DFT-PBE predicts that the (010) facet of HZO (Cmmm, No. 65) (13.8 Å film) has an ionisation energy of 7.3 eV.

rev-vdW-DF2 gives the (11-20) facet of sodium tantalum oxide (R3c, No. 161) (5.5 Å film) an ionisation energy of 6.0 eV.

hybrid DFT (HSE06) predicts that the (11-20) surface of In2GaAs3 (P3m1) (6.4 Å film) has an ionisation energy of 5.4 eV.

HSE06@PBE predicts that the (11-20) facet of Ba2ClP (R-3m, No. 166) (4.6 Å film) has an ionisation energy of 3.4 eV.